First-principles data

According to r²SCAN+rVV10, fcc Au(110)/rhombohedral KSmS₂(101̄4) has a closest atomic contact across the interface of 2.43 Å and an interfacial dipole of 1.76 eV.
According to r²SCAN+rVV10, pyrochlore Bi₂Ir₂O₇(110)/cubic InAs(110) has a closest atomic contact across the interface of 1.81 Å and an interfacial dipole of 0.287 eV.